Computed values

Crystal & Case & Functional & Remark & Effective U of the defect [eV] \\
\hline
O-site N in amorphous Ga-Zn mixed oxide ([Ga]:[Zn] = 2:1) & O site originally coordinated by three Ga atoms at 1.89, 1.93 and 1.96 Å & DD-PBE0 & a learned potential made the glass; not checked against measurements, and a related check on crystals missed; a single hole may be bound too weakly; one site in one model; includes a lasting rearrangement of the glass & -0.32 \\